Computed values

Cd6Se3Te2S (P31m) was studied in WC (remark: doubtful: it includes the strain energy of another functional's geometry), where its Cd2SeTe–Cd2SeS mixing energy (P3m1 endmembers as reference) equals -4.147 meV/atom.